Simulation summary

Task: estimate the PBEsol result for Ba2Pd2SiGe5 (Amm2) (remark: without LO-TO splitting).
Answer: top zone-centre optical mode 287 cm^-1

Q: What does rVV10 give for W2Se3Te (Imm2)?
A: The formation energy from the elements is -0.32 eV/atom.

Task: estimate the r²SCAN result for Ti2Au (I4/mcm).
Answer: formation energy from the elements -0.18 eV/atom

Q: What does PBEsol give for PtGe2 (Fm-3m)?
A: The max. Γ phonon freq. (computed cell) is 219.5 cm^-1.

Q: What does AM05 give for SbSO (I4/mmm) (+1% strain applied along the [110] axis) (remark: without LO-TO splitting)?
A: The top zone-centre optical mode is 504 cm^-1.

Task: estimate the r²SCAN result for Sc2AsSe (P63/mmc).
Answer: basal-plane resistivity due to electron-phonon scattering at 300 K 20.09 μΩ-cm, phonon resistivity ρph parallel to c at T = 300 K 75.95 μΩ-cm, electron-phonon coupling strength λ 0.276 and electron mean free path at 300 K 6.674 nm

Task: estimate the PBEsol result for Rb2PdF3I (Amm2).
Answer: Debye temperature (elastic) 164.0 K

Task: estimate the SevenNet-l3i5 (machine-learned potential) result for MgSe (R3m).
Answer: cell volume per atom 27.0 Å3/atom

Task: estimate the OFR2 result for Mg3AlGaS6 (R3m).
Answer: hole conductivity effective mass (directional harmonic mean) 0.829 m_e

Task: estimate the SevenNet-l3i5 (machine-learned potential) result for CoNi2IrAl4 (Pmmm) (remark: without LO-TO splitting).
Answer: top zone-centre optical mode 398 cm^-1

Task: estimate the PET-OMAD-S (machine-learned potential) result for Ca2GeAl (Cmcm).
Answer: shear modulus (VRH average) 28.71 GPa, Hill-averaged Young's modulus 71.56 GPa, Poisson's ratio from the Hill-averaged bulk and shear moduli 0.246, longitudinal wave velocity of the polycrystalline aggregate 5.148 km/s, polycrystalline transverse sound velocity 2.986 km/s and Debye temperature (elastic) 346.0 K

Task: estimate the LDA result for Pt2AlGe (Pmc21) (remark: doubtful: it includes the strain energy of another functional's geometry).
Answer: formation energy from the elements -0.75 eV/atom

Task: estimate the SevenNet-0 (machine-learned potential) result for zinc-blende AlP (F-43m) (+1% equibiaxial strain in (110)).
Answer: strain energy Es 1.811 meV/atom and average in-plane stress (σxx + σyy)/2 (tensile > 0) 1.409 GPa

Task: estimate the PBEsol result for ZnPdAu6 (I4/mmm) (keeping the CdPdAu6 lattice) (remark: without LO-TO splitting).
Answer: top zone-centre optical mode 166 cm^-1

Q: What does vdW-DF give for Ag2GaAlO4 (I-4)?
A: The formation energy from the elements is -1.68 eV/atom.

Q: What does Stillinger-Weber (force field) give for Hg3SeTe2 (Imm2)?
A: The cell volume per atom is 31.8 Å3/atom.